When an O-vacancy defect near the HfO2(100) (orthorhombic)/SiO2 (amorphous) interface (distance into orthorhombic HfO2 from interface 1: 4.5 Å, site with 3 Hf bonds) is calculated with HSE (remark: one site in one model; a metastable level; this method missed its lab check), the Fermi energy, from the orthorhombic HfO2 VBM, at which charge states 0 and -1 are equally stable is 5.50 eV, the thermodynamic (0/-1) charge-state transition level below the CB minimum of orthorhombic-phase HfO2 is 0.53 eV, the thermodynamic transition level ε(0/-1) relative to the valence band maximum of amorphous SiO2 is 6.08 eV, the CTL (0/-1) depth below the a-SiO2 CBM is 1.39 eV, the Fermi energy, from the orthorhombic HfO2 VBM, at which charge states -1 and -2 are equally stable is 5.18 eV and the thermodynamic (-1/-2) charge-state transition level below the CB minimum of orthorhombic-phase HfO2 is 0.85 eV.